Simulation summary

We ran RPBE ΔSCF on r²SCAN+rVV10 geometries on a surface Ta atom (bonded to 10 Ta, and to O of the adsorbate; 0.1 Å above the adsorbate-free surface's top heavy atom; one of 3 alike) beside reacted N2O (split into N2 (on Ta) and O (on Ta)) on clean Ta(110) surface (θ = 0.81 nm⁻²) (remark: other products may be lower) and found that its binding energy of the Ta 4f7/2 photoemission line (zero at the Fermi level, calibrated using one measured line) is 22.27 eV and its tantalum 4f7/2 core-electron binding energy shift (ΔCEBE) from the same level in the substrate is 0.70 eV. When a surface Ta atom (bonded to 5 N, and to O of the adsorbate; 0.4 Å below the adsorbate-free surface's top heavy atom) beside intact adsorbed OH on bare cubic TaN(100), distorted (coverage 0.65 per nm²) is calculated with PBEsol ΔSCF on r²SCAN+rVV10 geometries (remark: its lab check passed, but had no case like this; the thin slab distorts; the surface is metastable, as it has a lower form; the slab is probably too thin, so it may be 0.4 eV off; its calibration, in a metal, may not carry over), the binding energy of the Ta 4f7/2 photoemission line (zero at the Fermi level, calibrated using one measured line) is 24.05 eV.